Crystal, Case, Method, Remark, BE(C 1s) relative to E_vac of the surface prior to adsorption (single-line experimental calibration) [eV]
"SiO2(101) (α-cristobalite, single SiOH: 4.9 nm⁻²)", "C atom (in C3H9O4Si; bonded to 2 H, O and C) of the adsorbed product of the step O-SiHMe(OEt)* + O3 → O-SiMe(OEt)(OOOH)* (earlier: SiHMe(OEt)2 binds at O-H and loses OEt as EtOH), at a coverage of 0.61/nm²", r²SCAN ΔSCF on r²SCAN+rVV10 geometries, "its lab check passed, but had no case like this; the product may have lower forms", 292.42